DFT results

Q: What does DFT (PBE) give for ordered Al0.5In0.5CuO2 (P2/m) (same cell size and shape as ScCu2InO4)?
A: The computed minimum vertical band gap is 0.631 eV.

Task: estimate the DFT (PBE) result for ordered AlIn0.5Ga0.5O3 (R3) ((0001) plane strained biaxially by +2%, remaining dimensions unchanged).
Answer: computed minimum vertical band gap 2.618 eV

Q: What does HSE06@PBE give for cadmium mercury fluoride (Cd2HgF6) (P-3m1) (-1.5% (0001) biaxial strain)?
A: The computed minimum vertical band gap is 3.863 eV.

Task: estimate the GW (G0W0@PBE) result for PTO (R3m).
Answer: computed minimum vertical band gap 4.190 eV

Task: estimate the DFT (PBEsol) result for ferroelectric orthorhombic hafnia (under uniaxial strain of +1.6% in the [010] direction, other dimensions fixed).
Answer: computed minimum vertical band gap 4.581 eV
Experiment gives unstrained HfO2 (phase not stated) a smallest direct gap of 5.9 eV.

Task: estimate the PW91 result for a sheet of Ti2SSe3.
Answer: computed minimum vertical band gap 0.460 eV

Q: What does PBE0@PBE give for CuPt-ordered GaP0.5As0.5 ([11-20] axis strained uniaxially by +2%)?
A: The computed minimum vertical band gap is 1.950 eV.
Experimentally, GaP0.5As0.5 (alloy, F-43m) has a smallest direct gap of 2.04 eV (polycrystal, 1e+17 carriers per cm³, 300 K, electroreflectance).

Q: What does PBE0@PBE give for tantalum niobium oxide (TaNbO5) (P21/m) ([010] axis strained uniaxially by -2.4%)?
A: The computed minimum vertical band gap is 4.741 eV.

Task: estimate the vdW-DF-cx result for lead zinc sulfide (PbZnS2) (P3m1).
Answer: computed minimum vertical band gap 1.462 eV

Task: estimate the HSE06+SOC result for 1T-platinum disulfide (same cell size and shape as PtSe2).
Answer: computed minimum vertical band gap 1.155 eV

Q: What does SCAN give for ordered WSe1.75Te0.25 (P3m1) (+3% (0001) biaxial strain)?
A: The computed minimum vertical band gap is 0.772 eV.

Q: What does GLLB-SC give for CuInGeSe4 (I-4) (-1% biaxial strain in the (001) plane)?
A: The computed minimum vertical band gap is 1.663 eV.